Computed values

Calculations on a near-interface C–H complex (C on the Si site) in SiO₂/Si(001) (3.8 Å from interface 1 on the Si side) with HSE06 (remark: one site in one model; this method missed its lab check) yield a Fermi contact coupling of 29Si at the atom carrying the most spin, charge state 0 of -154.0 MHz.

With HSE06, we obtain for V_O near the SiO₂/Si₃N₄ interface (within a-Si₃N₄, 0.4 Å beyond interface 2, first shell of 2 Si) (remark: one site in one model; this method missed its lab check) a Fermi contact coupling of 29Si at the atom carrying the most spin, charge state +1 of -369.8 MHz.